PET-MAD-S 1.6 (machine-learned potential) predicts that trigonal In<sub>4</sub>TeSe<sub>2</sub>S (space group P3m1, No. 156) (ordered P3m1 structure with 12% unlike-atom pairs) (remark: doubtful: it includes the strain energy of another functional's geometry) has an enthalpy of formation of -0.6 eV/atom.
DFT (PBEsol) predicts that monoclinic Hf<sub>2</sub>CrN<sub>3</sub> (space group C2/m, No. 12) (ordered C2/m structure) has an enthalpy of formation of -1.5 eV/atom.